Calculated properties

VWMo2Si8 (space group Cmm2, orthorhombic), (010) face, 7.8 Å thick film
functional: r2SCAN+rVV10+SOC
average DOS within approximately ±0.2 eV of the Fermi level: 0.524 states/eV per atom

ZrIr (space group Cmcm, orthorhombic), (001) face, 8.6 Å thick film
functional: HISS
average DOS within approximately ±0.2 eV of the Fermi level: 0.558 states/eV per atom

MgYAu2Zn2 (space group P-3m1, trigonal), (11-20) face, 4.4 Å thick film
functional: PBEsol
average DOS within approximately ±0.2 eV of the Fermi level: 0.707 states/eV per atom

Ti2MoAu (space group Fm-3m, cubic), (110) face, 4.5 Å thick film
functional: HISS
average DOS within approximately ±0.2 eV of the Fermi level: 0.733 states/eV per atom

Ca3Ag2Zn (space group P4/mmm, tetragonal)
functional: LDA
average DOS within approximately ±0.2 eV of the Fermi level: 0.771 states/eV per atom

SrIr2As2 (space group I4/mmm, tetragonal), (100) face, 8.1 Å thick film
functional: LDA
average DOS within approximately ±0.2 eV of the Fermi level: 0.309 states/eV per atom

TiTaNi2Si2 (space group Amm2, orthorhombic), (010) face, 3.9 Å thick film
functional: PBEsol
average DOS within approximately ±0.2 eV of the Fermi level: 1.116 states/eV per atom

Y4AgAl3 (space group P4/mmm, tetragonal), (110) face, 7.5 Å thick film
functional: HSE06
average DOS within approximately ±0.2 eV of the Fermi level: 0.703 states/eV per atom

HfTaS2Se2 (space group P2/m, monoclinic)
functional: LDA
average DOS within approximately ±0.2 eV of the Fermi level: 0.354 states/eV per atom

IrCo4Pt (space group P-3m1, trigonal), (10-10) face, 9.0 Å thick film
functional: r2SCAN
average DOS within approximately ±0.2 eV of the Fermi level: 0.840 states/eV per atom
spin polarisation near the Fermi level: -49.85 %
highest spin moment of any atom: 2.185 μB

ZnGaSnSb3 (space group Imm2, orthorhombic)
functional: r2SCAN
average DOS within approximately ±0.2 eV of the Fermi level: 0.018 states/eV per atom

ordered W0.5Mo0.5 (space group P4/nmm, tetragonal), (100) face, 4.4 Å thick film
functional: N12
remark: doubtful
average DOS within approximately ±0.2 eV of the Fermi level: 0.930 states/eV per atom

La2PdAs (space group Cmcm), (001) surface, 8.7 Å film
functional: r2SCAN
average DOS within approximately ±0.2 eV of the Fermi level: 0.803 states/eV per atom

Sr2Ga3 (space group Cmcm, orthorhombic), (001) face, 6.5 Å thick film
functional: r2SCAN
average DOS within approximately ±0.2 eV of the Fermi level: 0.676 states/eV per atom

Ag8Cu (space group R-3, rhombohedral), (0001) face, 13.8 Å thick film
functional: PBEsol
average DOS within approximately ±0.2 eV of the Fermi level: 0.316 states/eV per atom

ZrMnGe, (001)-oriented film, approximately 14 Å thick, indexed in the ordered unit cell, with Hf on the outermost Zr sites
functional: HSE06
average DOS within approximately ±0.2 eV of the Fermi level: 0.371 states/eV per atom
spin polarisation near the Fermi level: -28.65 %
highest spin moment of any atom: 3.267 μB